First-principles data

formula, space group, system, method, result
CuAu-ordered GaInSb2, "P-4m2, no. 115", +1% biaxial strain parallel to (001), rSCAN, V/N 32 Å^3/atom
As2MgP2Ru6, "Amm2, no. 38", -1% biaxial strain parallel to (001), DFT (PBE), maximum first-shell bond length around magnesium 2.965 Å; ε_⊥ (normal to the (001) plane) 0.989 %
Ti5Zr, "P-6m2, no. 187", -, r2SCAN meta-GGA, DOS near E_F (about ±0.2 eV) 0.880 states/eV per atom
Y2Sc3InN6, C2/m, -, DFT (PBE), effective mass of electrons 0.34 m_0